Calculated properties

| compound | system | method | remark | result |
|---|---|---|---|---|
| the aqueous oxidation of the Si-H bond of SiH-H on an edge of a ten-atom cage cut from silicon and capped with H, as on a (100) face (a cluster model of silicon) by ClO⁻ | 3 further explicit waters, etchant at 1 mol/L, multistep oxidation | PBE0-D3(BJ)/SMD//B3LYP-D4 | this method missed its lab check; in ωB97M-V/SMD it lies below a neighboring minimum, so is no barrier from that side | ΔG$_{TS1}$ relative to the sum of the isolated reactants (Si–O bond making, T = 25 °C) 49.4 kJ/mol |
| Ge-Si bond oxidation in an aqueous medium with H$_{2}$O$_{2}$ as the oxidizing agent (SiGe represented by a GeH$_{2}$F-SiH$_{3}$ cluster) | stepwise oxidation mechanism, 3 additional explicit waters, etchant concentration 1 mol/L | r2SCAN-D4/SMD//B3LYP-D4 | this method missed its lab check; in ωB97M-V/SMD it lies below a neighboring minimum, so is no barrier from that side | free energy of TS1 (Si–O formation with H transfer) relative to the isolated reactants at 25 °C 53.0 kJ/mol |
| aqueous oxidation of the Si-Si bond of SiH(SiH$_{3}$)F-SiH$_{3}$ (a silicon cluster model) by H$_{2}$O$_{2}$ with F⁻ | nonconcerted oxidation, 3 additional explicit H₂O, 1 M preformed etchant complex | LC-ωPBE-D3(BJ)/SMD//B3LYP-D4 | this method missed its lab check; no saddle was found, so a constrained structure stands in for it | free energy of TS1 (Si–O formation with H transfer) relative to the isolated reactants at 25 °C 39.2 kJ/mol |
| attack of H$_{3}$PO$_{4}$(aq) that breaks the Si–N bond of Si(NH$_{2}$)$_{2}$(OH)-NHSiH$_{3}$ (a cluster representing silicon nitride) | associative pathway, 4 additional explicit waters, etchant concentration 1 mol/L | r2SCAN-D4/SMD//B3LYP-D4 | this method missed its lab check; the vibrations don't confirm a saddle | ΔG$_{TS1}$ relative to the sum of the isolated reactants (Si–O bond making, T = 25 °C) -6.5 kJ/mol |
| reaction of HCl with the germanium silicate model compound GeF$_{3}$-OSi(OH)$_{3}$ to break the Ge–O bond under aqueous conditions | associative reaction path, 1 M etchant as a preformed complex, 3 added explicit waters | PBE0-D3(BJ)/SMD//B3LYP-D4 | this method missed its lab check; no saddle was found, so a constrained structure stands in for it | ΔG$_{TS1}$ relative to the sum of the isolated reactants (Ge–Cl bond making, T = 25 °C) 16.8 kJ/mol |
| oxidation of the Ge–Sn linkage in the GeSn model compound Ge(OH)$_{3}$–SnH$_{3}$ with AcOOH in H2O | stepwise oxidation mechanism, 3 additional explicit waters, etchant concentration 1 mol/L | PBE0-D3(BJ)/SMD//B3LYP-D4 | this method missed its lab check; a structure keeps a stray imaginary mode | ΔG$_{TS1}$ relative to the sum of the isolated reactants (Ge–O bond making, T = 25 °C) 74.8 kJ/mol |
| reaction of F⁻(aq) with the low-k SiOCH model cluster SiF$_{3}$-CH$_{3}$ that breaks the Si–C bond | associative pathway, 6 additional explicit waters, etchant concentration 1 mol/L | r2SCAN-D4/SMD//B3LYP-D4 | this method missed its lab check; no saddle was found, so a constrained structure stands in for it | ΔG$_{TS1}$ relative to the sum of the isolated reactants (Si–F bond making, T = 25 °C) 24.7 kJ/mol |
| HCl attack on a Ti(OH)F$_{2}$-OTi(OH)$_{3}$ cluster representing TiO$_{2}$ with Ti–O bond rupture in aqueous medium | with 3 extra waters treated explicitly, 1 mol L⁻¹ preassembled etchant, metal first coordinates the incoming group | ωB97M-V/C-PCM//B3LYP-D4 | this method missed its lab check; the vibrations don't confirm a saddle; includes the metal's uptake of water; the metal may hold too few waters; forms with a further bridge, which can be much lower, were left out | ΔG$_{TS1}$ relative to the sum of the isolated reactants (Ti–Cl bond making, T = 25 °C) -10.2 kJ/mol |
| the aqueous cleavage of the Al-N bond of Al(OH)2(H2O)-NHAl(OH)2(H2O) (a cluster model of AlN) by HF2⁻ | 3 further explicit waters, etchant at 1 mol/L, a path on which the metal first binds the new group | r2SCAN-D4/SMD//B3LYP-D4 | this method missed its lab check; includes the metal's uptake of water; the metal may hold too few waters; forms with a further bridge, which can be much lower, were left out | ΔG$_{TS1}$ relative to the sum of the isolated reactants (Al–F bond making, T = 25 °C) 5.3 kJ/mol; ΔG for forming the first intermediate, with the bond unbroken and a new non-water ligand on the metal, from the separate reactants at 25 °C -46.4 kJ/mol; Gibbs free energy of TS2 (Al–F bond formation) relative to the separated reactants at 25 °C -29.3 kJ/mol |
| scission of the boron–oxygen bond of BF$_{2}$-OSi(OH)$_{3}$, a cluster model of borosilicate glass, by HF$_{2}$⁻ accompanied by NH$_{4}$⁺ in water | associative reaction path, 1 M etchant as a preformed complex, 3 added explicit waters | ωB97M-V/SMD//B3LYP-D4 | this method missed its lab check; no saddle was found, so a constrained structure stands in for it | free energy of TS1 (B–F formation with H transfer) relative to the isolated reactants at 25 °C 9.5 kJ/mol; Gibbs free energy of TS3 (B-O bond cleavage) relative to the separated reactants at 25 °C 48.0 kJ/mol |
| Si-Ge bond oxidation in an aqueous medium with HO$_{2}$⁻ as the oxidant (SiGe represented by a SiF$_{3}$-Ge(GeH$_{3}$)$_{3}$ cluster) | stepwise oxidation mechanism, 3 additional explicit waters, etchant concentration 1 mol/L | r2SCAN-D4/SMD//B3LYP-D4 | this method missed its lab check; no saddle was found, so a constrained structure stands in for it | ΔG$_{TS1}$ relative to the sum of the isolated reactants (Si–O bond making, T = 25 °C) 23.3 kJ/mol |
| aqueous cleavage of the Ge-O bond of Ge(GeH3)2(OH)-OGeH3 (a cluster model of germanium's native oxide) by H2O2 (keeping its O-O bond) | associative pathway, 3 additional explicit waters, etchant concentration 1 mol/L | PBE0-D3(BJ)/SMD//B3LYP-D4 | this method missed its lab check; in ωB97M-V/SMD it lies below a neighboring minimum, so is no barrier from that side | Gibbs free energy of the first transition state (Ge-O bond formation and 2 H transfers) relative to the separated reactants at 25 °C 82.3 kJ/mol; free energy of the hydrogen-transfer transition state TS2 with respect to the isolated reactants at 25 °C 81.5 kJ/mol |